| Compound | Case | Theory | Remark | Result |
|---|---|---|---|---|
| Al-site Mo at the Σ11 (113) symmetric grain boundary ([1-10] tilt axis) of L12-type Al3Sc | substitutional at the most compressed Al site, one solute per 1.11 nm² | r²SCAN | not checked against measurements | bulk-to-segregation-site energy difference for the solute, substitutional in bulk Al3Sc as reference (negative = exothermic segregation) 0.16 eV |
| Cu substituted at Al sites of the Al3Sc(111)/graphene bilayer coincidence interface | a single solute atom per 0.87 nm², 3:16 in-plane cell ratio, misoriented by 30°, graphene strained 1.8%/1.8% | r²SCAN+rVV10 | not checked against measurements; an idealized interface, with no sites tried inside the graphene | E_seg,min (from a substitutional site in bulk Al3Sc, negative if bound) 0.45 eV |